Computed values

At the DFT-r2SCAN level, a Ga atom (bonded to 4 O; 3.97 Å from the defect) at an O vacancy (charge 0; the missing O was bonded to 2 In and 2 Zn; nearest metals In at 1.7 Å, Zn at 1.9 Å, In at 2.1 Å, Zn at 2.1 Å and Ga at 3.4 Å) in a-InGaZnO₄ (low density, 5.24 g/cc) (remark: not checked against measurements; a learned potential made the glass; with the core hole its sign may differ) shows an initial-state Ga 1s core-level shift (CLS) from the mean Ga binding energy in the defect-free film of -0.13 eV and an initial-state chemical shift of the Ga 1s XPS binding energy from the same atom's defect-free value of -0.19 eV.